With hybrid DFT (HSE06), we obtain for O vacancy with 2 added F atoms near the amorphous HfO2/amorphous In3GaZn2O8 interface (0.5 Å deep in a-In3GaZn2O8, measured from interface 1) (remark: one site in one model; shallow levels aren't counted) a Fermi-level-independent charge state in the band gap of amorphous In3GaZn2O8 of 0.00 e.
Calculations on V_O defect in the interface region of a-Al2O3 on a-In3GaZn2O8 (at a depth of 2.8 Å in amorphous In3GaZn2O8 from interface 2, with 1 Ga, 1 In and 1 Zn nearest neighbors) with hybrid DFT (HSE06) (remark: one site in one model; shallow levels aren't counted; includes a wider rearrangement of the stack; a lower structure may be missing) yield a Fermi-level-independent charge state in the band gap of amorphous In3GaZn2O8 of 2 e.